DFT results

Compound & Theory & Remark & Jump rate per path over the step edge to the lower terrace at 25 °C [s⁻¹] & Jump rate per path over the step edge to the lower terrace at 100 °C [s⁻¹] & Jump rate per path over the step edge to the lower terrace at 250 °C [s⁻¹] & Jump rate per path over the step edge to the lower terrace at 400 °C [s⁻¹] \\
\hline
isolated Rh adatom on Hf(0001) at an A step (square microfacet) & transition-state theory on r2SCAN+rVV10 with PBEsol's prefactor & this method missed its lab check on barriers; the slab's magnetism may be an artefact & 0.0016 & 1.8 & 5600 & 480000 \\